r2SCAN meta-GGA predicts that tetragonal Ge2 O8 Th1 Zr1 [I-4m2, no. 119] has a m_e* in the ab plane of 0.58 mₑ and a conduction-band effective mass along c of 0.54 mₑ.
r2SCAN+rVV10 gives orthorhombic C6H13ClN2 [Cmc21, no. 36] an electron mass parallel to the a-axis of 1.1 mₑ, a conduction-band effective mass along c of 1.6 mₑ and an electron effective mass along b of 1.8 mₑ.
r2SCAN meta-GGA gives tetragonal Li4 S1 Te1 [P4/mmm, no. 123] a m_e* in the ab plane of 0.40 mₑ and a conduction-band effective mass along c of 0.36 mₑ.
r2SCAN meta-GGA gives monoclinic Be3 Cs4 O5 [C2/c, no. 15] an electron effective mass along b of 0.39 mₑ, an electron effective mass at 9° from the normal to the bc plane of 0.44 mₑ and an effective mass of electrons at an angle of 9° to the crystallographic c axis of 0.54 mₑ.
r2SCAN+rVV10 gives triclinic Br8 Hg2 Pd1 Tl1 [P-1, no. 2] an effective mass of electrons at an angle of 3° to the crystallographic c axis of 1.2 mₑ, a m_e* at 12° from [110] of 7.8 mₑ and a m_e* at 20° from [1−10] of 19 mₑ.
r2SCAN+rVV10 predicts that tetragonal Cl5 F1 Nb1 Rb2 [I4mm, no. 107] has a m_e* in the ab plane of 4.0 mₑ and a conduction-band effective mass along c of 2.3 mₑ.
r2SCAN+rVV10 gives monoclinic K2 Se6 U2 V1 [C2/m, no. 12] an electron effective mass along b of 1.2 mₑ, an electron mass parallel to the a-axis of 2.0 mₑ and an electron effective mass perpendicular to the ab plane of 40 mₑ.
r2SCAN+rVV10 gives RbKIn2Br4 [P2/m] a conduction-band effective mass along c of 0.39 mₑ, an electron effective mass along b of 0.40 mₑ and an effective mass of electrons normal to the (100) plane of 0.67 mₑ.